Computed values

1. Zn_Ni in NiSi(010) (Ni/Si-terminated, site depth 3.3 Å), axis convention b < a < c: RPBE on rescaled rev-vdW-DF2 geometries (remark: the same calculation in rev-vdW-DF2 missed its lab check on pure metals) Zn_Ni defect formation energy (μ_Zn from solid Zn, μ_Ni from ferromagnetic bulk Ni) 1.99 eV, ΔE_seg (this site minus the equivalent site at 5.0 Å depth) -0.05 eV
2. substitutional Sc at the Ni site 2.1 Å below the Al/Ni-terminated NiAl(110) surface: BEEF-vdW on rescaled rev-vdW-DF2 geometries (remark: the same calculation in rev-vdW-DF2 missed its lab check on pure metals) Sc_Ni defect formation energy (μ_Sc from solid Sc, μ_Ni from ferromagnetic bulk Ni) 1.46 eV, ΔE_seg (this site minus the equivalent site at 4.2 Å depth) -0.40 eV
3. P-substituted Pd(100) (one host atom replaced in the top layer): rev-vdW-DF2 (remark: this method missed its lab check on pure metals) reaction energy of P-for-Pd substitution by PH3 gas, with 3/2 H2(g) and solid Pd as by-products -2.10 eV, ΔE_seg (this site minus the equivalent site at 3.9 Å depth) -0.80 eV
4. I substituting for one Rh atom at a depth of 4.3 Å in Rh(111): BEEF-vdW on rescaled rev-vdW-DF2 geometries (remark: the same calculation in rev-vdW-DF2 missed its lab check on pure metals) formation energy of substitutional I on the Rh site relative to HI(g) − 1/2 H2(g) and Rh(s) 2.26 eV
5. Zn substituting for one Mo atom at a depth of 1.4 Å in Mo(100): r²SCAN+rVV10 on rescaled rev-vdW-DF2 geometries (remark: the same calculation in rev-vdW-DF2 missed its lab check on pure metals) substitutional formation energy E_form (Zn supplied by solid zinc, Mo removed to solid molybdenum) 0.99 eV, ΔE_seg (this site minus the equivalent site at 4.6 Å depth) 0.11 eV
6. W substituting for Hf in amorphous Hf41Si11N48, avg. over sites: DFT (r2SCAN) (remark: not checked against measurements; a learned potential made the glass) E_sub (vs. bulk W and bulk Hf) 3.38 eV
7. Al in place of one Rh atom 0.2 Å below the Al/Rh-terminated RhAl(110) surface: RPBE on rescaled rev-vdW-DF2 geometries (remark: the same calculation in rev-vdW-DF2 missed its lab check on pure metals) substitutional formation energy E_form (Al supplied by solid aluminum, Rh removed to solid rhodium) 1.10 eV
8. substitutional O on one Si site 1.4 Å below the Si-terminated NiSi2(111) surface, structural relaxation displaces oxygen from the site: BEEF-vdW on rescaled rev-vdW-DF2 geometries (remark: the same calculation in rev-vdW-DF2 missed its lab check on pure metals; metastable, as the impurity lies lower away from the site) formation energy of substitutional O on the Si site relative to H2O(g) − H2(g) and Si(s) 1.66 eV, ΔE_seg (this site minus the equivalent site at 4.6 Å depth) 0.05 eV
9. I in place of one Ni atom in the top plane of the ferromagnetic Ni(111) surface, structural relaxation displaces iodine from the site: RPBE on rescaled rev-vdW-DF2 geometries (remark: the same calculation in rev-vdW-DF2 missed its lab check on pure metals) formation energy of substitutional I on the Ni site, with μ_I from gas-phase HI − ½ H2 and μ_Ni from ferromagnetic bulk Ni -0.64 eV, ΔE_seg (this site minus the equivalent site at 4.0 Å depth) -3.43 eV
10. Cu in place of one Si atom in the top plane of the Si-terminated TaSi2(10-12) surface: r²SCAN+rVV10 on rescaled rev-vdW-DF2 geometries (remark: the same calculation in rev-vdW-DF2 missed its lab check on pure metals; metastable, as a structure with a displaced host atom lies lower) substitutional formation energy E_form (Cu supplied by solid copper, Si removed to solid silicon) 1.93 eV, ΔE_seg (this site minus the equivalent site at 4.2 Å depth) 0.57 eV
11. Br in place of one Nb atom 4.1 Å below the Si-terminated NbSi2(10-12) surface, Br relaxes off the site: RPBE on rescaled rev-vdW-DF2 geometries (remark: the same calculation in rev-vdW-DF2 missed its lab check on pure metals; a host atom moved far off its site) formation energy of substitutional Br on the Nb site relative to HBr(g) − 1/2 H2(g) and Nb(s) 6.27 eV
12. In occupying a single Al vacancy 5.5 Å below the γ-TiAl(110) surface with Al termination, 4-atom cell indexing: BEEF-vdW on rescaled rev-vdW-DF2 geometries (remark: the same calculation in rev-vdW-DF2 missed its lab check on pure metals) reaction energy of In-for-Al substitution by InH3 gas, with 3/2 H2(g) and solid Al as by-products -1.22 eV
13. substitutional C at the Ti site 0.2 Å below the Si/Ti-terminated Ti5Si3(0001) surface, structural relaxation displaces carbon from the site: RPBE on rescaled rev-vdW-DF2 geometries (remark: the same calculation in rev-vdW-DF2 missed its lab check on pure metals) substitutional defect formation energy (μ_C from gaseous CH4 minus 2 H2, μ_Ti from bulk solid Ti) 1.97 eV, ΔE_seg (this site minus the equivalent site at 5.1 Å depth) -1.72 eV
14. one molybdenum atom incorporated in delta-phase Ni2Si at the nickel lattice site 3.8 Å below the (100) surface terminated by nickel, axis convention b < a < c: r²SCAN+rVV10 on rescaled rev-vdW-DF2 geometries (remark: the same calculation in rev-vdW-DF2 missed its lab check on pure metals; the clean slab may be magnetic) Mo_Ni defect formation energy (μ_Mo from solid Mo, μ_Ni from ferromagnetic bulk Ni) 1.48 eV
15. substitutional Si on one Al site 4.0 Å below the Al-terminated Al3Ta(110) surface: RPBE on rescaled rev-vdW-DF2 geometries (remark: the same calculation in rev-vdW-DF2 missed its lab check on pure metals) substitutional formation energy E_form (Si supplied by solid silicon, Al removed to solid aluminum) 0.14 eV
16. C-substituted Ru(0001) (one host atom replaced in the top layer), structural relaxation displaces carbon from the site: rev-vdW-DF2 (remark: this method missed its lab check on pure metals; metastable, as the impurity lies lower away from the site) substitutional defect formation energy (μ_C from gaseous CH4 minus 2 H2, μ_Ru from bulk solid Ru) 3.06 eV, ΔE_seg (this site minus the equivalent site at 4.2 Å depth) -1.46 eV
17. Nb in place of one Si atom 2.5 Å below the Si-terminated tetragonal MoSi2(112) surface: BEEF-vdW on rescaled rev-vdW-DF2 geometries (remark: the same calculation in rev-vdW-DF2 missed its lab check on pure metals) substitutional formation energy E_form (Nb supplied by solid niobium, Si removed to solid silicon) 1.30 eV, ΔE_seg (this site minus the equivalent site at 4.4 Å depth) -0.29 eV
18. Mo in place of one Si atom 5.4 Å below the Sc-terminated ScSi(010) surface, axes c < a < b: BEEF-vdW on rescaled rev-vdW-DF2 geometries (remark: the same calculation in rev-vdW-DF2 missed its lab check on pure metals) substitutional formation energy E_form (Mo supplied by solid molybdenum, Si removed to solid silicon) 3.17 eV
19. Co substituting for one Ta atom at a depth of 4.6 Å in Ta(110): rev-vdW-DF2 (remark: this method missed its lab check on pure metals; a lower magnetic state may have been missed) substitution energy relative to bulk Ta and ferromagnetic bulk Co -0.08 eV
20. S_W defect 5.1 Å beneath the Si-terminated surface of tetragonal WSi2(112), structural relaxation displaces sulfur from the site: r²SCAN+rVV10 on rescaled rev-vdW-DF2 geometries (remark: the same calculation in rev-vdW-DF2 missed its lab check on pure metals) formation energy of substitutional S on the W site relative to H2S(g) − H2(g) and W(s) 4.74 eV
21. substitutional Sn on one Si site 6.1 Å below the Si-terminated CoSi2(111) surface: RPBE on rescaled rev-vdW-DF2 geometries (remark: the same calculation in rev-vdW-DF2 missed its lab check on pure metals; the thin clean slab is slightly more stable with its upper planes slid) impurity formation energy E_form for Sn in place of Si, relative to the elemental solids α-Sn and Si 1.80 eV
22. Ru substituting for Ta in amorphous Ta4N5, avg. over sites: RPBE on r²SCAN geometries (remark: not checked against measurements; a learned potential made the glass) E_sub (vs. bulk Ru and bulk Ta) 2.02 eV
23. Si-terminated PtSi(011) slab with one P atom substituted for Si in its uppermost atomic plane, axis convention b < a < c: rev-vdW-DF2 (remark: this method missed its lab check on pure metals) reaction energy of P-for-Si substitution by PH3 gas, with 3/2 H2(g) and solid Si as by-products -0.31 eV, ΔE_seg (this site minus the equivalent site at 5.1 Å depth) -0.96 eV
24. substitutional Cl on one Si site 3.2 Å below the Si-terminated Mo3Si(110) surface: RPBE on rescaled rev-vdW-DF2 geometries (remark: the same calculation in rev-vdW-DF2 missed its lab check on pure metals) formation energy of substitutional Cl on the Si site relative to HCl(g) − 1/2 H2(g) and Si(s) 5.74 eV
25. Mg substituting for one Ti atom at a depth of 4.7 Å in Si-terminated C54 TiSi2(111), c > b > a cell setting: r²SCAN+rVV10 on rescaled rev-vdW-DF2 geometries (remark: the same calculation in rev-vdW-DF2 missed its lab check on pure metals; the clean surface is partly reconstructed) substitutional formation energy E_form (Mg supplied by solid magnesium, Ti removed to solid titanium) 2.96 eV
26. Al-terminated Al3Ti(110) with one Ti atom 1.3 Å below the surface replaced by N, structural relaxation displaces nitrogen from the site: RPBE on rescaled rev-vdW-DF2 geometries (remark: the same calculation in rev-vdW-DF2 missed its lab check on pure metals; metastable, as a structure with a displaced host atom lies lower) reaction energy of N-for-Ti substitution by NH3 gas, with 3/2 H2(g) and solid Ti as by-products 2.73 eV, ΔE_seg (this site minus the equivalent site at 4.0 Å depth) 0.12 eV
27. Ru substituting for Zr in amorphous ZrB2, avg. over sites: PBEsol on r²SCAN geometries (remark: not checked against measurements; a learned potential made the glass) E_sub (vs. bulk Ru and bulk Zr) 1.54 eV
28. Si-terminated IrSi(011) with one Ir atom 0.6 Å below the surface replaced by As, unit cell with b < a < c, As leaves the site during geometry optimization: BEEF-vdW on rescaled rev-vdW-DF2 geometries (remark: the same calculation in rev-vdW-DF2 missed its lab check on pure metals) reaction energy of As-for-Ir substitution by AsH3 gas, with 3/2 H2(g) and solid Ir as by-products 0.14 eV
29. Si-substituted Ti(0001) (one host atom replaced in the top layer): rev-vdW-DF2 (remark: this method missed its lab check on pure metals; magnetic, but relaxed without spin) substitutional formation energy E_form (Si supplied by solid silicon, Ti removed to solid titanium) -2.07 eV, ΔE_seg (this site minus the equivalent site at 4.5 Å depth) -0.32 eV
30. F_Al in Al3Sc(111) (Al/Sc-terminated, site depth 2.5 Å), structural relaxation displaces fluorine from the site: BEEF-vdW on rescaled rev-vdW-DF2 geometries (remark: the same calculation in rev-vdW-DF2 missed its lab check on pure metals) formation energy of substitutional F on the Al site relative to HF(g) − 1/2 H2(g) and Al(s) 0.82 eV, ΔE_seg (this site minus the equivalent site at 4.9 Å depth) -0.23 eV
31. Mo substituting for one Cu atom at a depth of 3.6 Å in Cu(100): rev-vdW-DF2 (remark: this method missed its lab check on pure metals) substitutional formation energy E_form (Mo supplied by solid molybdenum, Cu removed to solid copper) 1.81 eV, ΔE_seg (this site minus the equivalent site at 5.4 Å depth) 0.11 eV
32. stepped Ir(211) with one Ir atom at a depth of 2.2 Å replaced by Br: BEEF-vdW on rescaled rev-vdW-DF2 geometries (remark: the same calculation in rev-vdW-DF2 missed its lab check on pure metals) formation energy of substitutional Br on the Ir site relative to HBr(g) − 1/2 H2(g) and Ir(s) 4.42 eV, ΔE_seg (this site minus the equivalent site at 4.6 Å depth) -0.56 eV